Crystal	Space group	Case	Method	Result
ZrTa7C8	P2/m	substitutional N impurity at the C site (site 1 of 4), 6.25% N-doped	r2SCAN	lattice constant a 5.507 Å; lattice constant b 3.172 Å; lattice constant c 10.53 Å; mean distance from the doped site to its 6 nearest neighbours 2.292 Å; change in volume per atom -0.253 %
TiAl4	R-3m	-	r2SCAN	volume 16 Å³/atom